Simulation summary

* 3C-SiC, C-on-Si antisite next to O on the C site, 3C polytype, charge +1, spin 1/2, about C3v symmetry, nucleus: C with 3 C at 1.56 Å, part of the defect and with the most spin: PBEsol on HSE06 geometries ¹³C isotropic hyperfine parameter a_iso 32.0 MHz, ¹³C anisotropic hyperfine parameter b (A∥ = a + 2b) 24.2 MHz, local spin population from Voronoi analysis 0.229 electrons